Calculations on C12H8O10P2W2 in #2 with r2SCAN+rVV10 yield a shear modulus of 6.1 GPa, an elastic modulus (E) of 15.5 GPa, a negative ratio of transverse to axial strain of 0.28, a density ρ of 2.68 g/cc, a bulk modulus B of 10.6 GPa and an elastic anisotropy (universal index) of 1.6.